First-principles data

With transition-state theory on r²SCAN+rVV10, we obtain for pinacolborane adsorbed on OH-terminated amorphous SiO2 (4.1 OH nm⁻²) (10 Pa gas pressure, 1.45 nm² cell) (remark: not checked against measurements; one patch of a glass that a learned potential made; the slab has a lower form) a log10 of the equilibrium fractional coverage by the intact molecule, ignoring reactions (250 °C) of -4.3.
With transition-state theory on ωB97M-V//r²SCAN+rVV10, we obtain for bis(2,4-dimethylpentadienyl)ruthenium adsorbed on a full inhibitor layer of acetylacetone (enol) (bound by Hacac + NH2* → C5H7O2* + NH3; 3.4 per nm²) on amorphous Si3N4 film surface with NH2 and NH site densities of 4.3 and 4.3 nm⁻², respectively (10 Pa gas pressure, 1.16 nm² cell) (remark: not checked against measurements; one patch of a glass that a learned potential made; the slab has a lower form; with estimated vibrations) a log10 of the equilibrium fractional coverage by the intact molecule, ignoring reactions (250 °C) of -8.2.
Calculations on MoOCl4 adsorbed on hydroxylated m-ZrO2(-111), bridging OH coverage 4.5 nm⁻² (10 Pa gas pressure, 1.33 nm² cell) with transition-state theory on optB88-vdW//r²SCAN+rVV10 (remark: not checked against measurements; includes a rearrangement of the surface) yield a log10 of the equilibrium fractional coverage by the intact molecule, ignoring reactions (250 °C) of 0.0.
Calculations on HfCl4 adsorbed on a full inhibitor layer of ethanethiol (bound by EtSH → C2H5S* + ½ H2; 6.1 per nm²) on clean copper (111) surface (10 Pa gas pressure, 1.48 nm² cell) with transition-state theory on optB88-vdW//r²SCAN+rVV10 (remark: not checked against measurements; with estimated vibrations) yield a log10 of the equilibrium fractional coverage by the intact molecule, ignoring reactions (250 °C) of -9.5.
With transition-state theory on optB88-vdW//r²SCAN+rVV10, we obtain for dicarbonyl(cyclopentadienyl)(ethyl)ruthenium adsorbed on a full inhibitor layer of (dimethylamino)trimethylsilane (bound by SiMe3(NMe2) → SiC5H14N* + ½ H2; 1.9 per nm²) on clean ruthenium (0001) surface (10 Pa gas pressure, 1.57 nm² cell) (remark: not checked against measurements; with estimated vibrations) a log10 of the equilibrium fractional coverage by the intact molecule, ignoring reactions (250 °C) of -8.5.
With transition-state theory on rev-vdW-DF2//r²SCAN+rVV10, we obtain for (tert-butylimido)tris(dimethylamido)tantalum adsorbed on a full inhibitor layer of butanethiol (bound by BuSH → C4H9* + S* + ½ H2; 2.7 per nm²) on clean tungsten (110) surface (10 Pa gas pressure, 1.48 nm² cell) (remark: not checked against measurements; with estimated vibrations) a log10 of the equilibrium fractional coverage by the intact molecule, ignoring reactions (250 °C) of -8.9.
Calculations on tetrakis(dimethylamido)hafnium adsorbed on a full inhibitor layer of butanethiol (bound by BuSH → C4H9S* + ½ H2; 5.9 per nm²), less one molecule per cell, on clean molybdenum (110) surface (10 Pa gas pressure, 1.54 nm² cell) with transition-state theory on r²SCAN+rVV10 (remark: not checked against measurements; with estimated vibrations) yield a log10 of the equilibrium fractional coverage by the intact molecule, ignoring reactions (250 °C) of -10.6.
Calculations on Mo(CO)6 adsorbed on a full inhibitor layer of methanesulfonic acid (bound by MeSO3H + OH* → CH3SO3* + H2O; 3.6 per nm²) on OH-terminated amorphous Al2O3 (7.2 OH nm⁻²) (10 Pa gas pressure, 1.11 nm² cell) with transition-state theory on rev-vdW-DF2//r²SCAN+rVV10 (remark: not checked against measurements; one patch of a glass that a learned potential made; the slab has a lower form; with estimated vibrations) yield a log10 of the equilibrium fractional coverage by the intact molecule, ignoring reactions (250 °C) of -10.3.
With transition-state theory on ωB97M-V//r²SCAN+rVV10, we obtain for (cyclopentadienyl)tris(dimethylamido)hafnium adsorbed on a full inhibitor layer of pyrrole (bound by pyrrole + OH* → C4H4N* + H2O; 3.3 per nm²), less one molecule per cell, on OH-terminated amorphous HfO2 (6.7 OH nm⁻²) (10 Pa gas pressure, 1.19 nm² cell) (remark: not checked against measurements; one patch of a glass that a learned potential made; with estimated vibrations) a log10 of the equilibrium fractional coverage by the intact molecule, ignoring reactions (250 °C) of -1.7.
With transition-state theory on optB88-vdW//r²SCAN+rVV10, we obtain for (dimethylamino)trimethylsilane adsorbed on bare TiC(100) (1.21 nm² cell, gas at 10 Pa) (remark: not checked against measurements) a log10 of the equilibrium fractional coverage by the intact molecule, ignoring reactions (250 °C) of -5.2.
With transition-state theory on rev-vdW-DF2//r²SCAN+rVV10, we obtain for Mo(CO)6 adsorbed on Si0.5Ge0.5(100)-(2×1):H (1 H per dimer atom) (10 Pa gas pressure, 1.22 nm² cell) (remark: not checked against measurements; one random arrangement of the alloy) a log10 of the equilibrium fractional coverage by the intact molecule, ignoring reactions (250 °C) of -10.1.
Calculations on H2O adsorbed on a full inhibitor layer of aniline (bound by aniline + OH* → C6H6N* + H2O; 2.7 per nm²) on OH-terminated amorphous TiO2 (4.1 OH nm⁻²) (10 Pa gas pressure, 1.46 nm² cell) with transition-state theory on optB88-vdW//r²SCAN+rVV10 (remark: r2SCAN+rVV10 missed its lab check on layers' densities and losses; one patch of a glass that a learned potential made) yield a log10 of the equilibrium fractional coverage by the intact molecule, ignoring reactions (250 °C) of -5.8.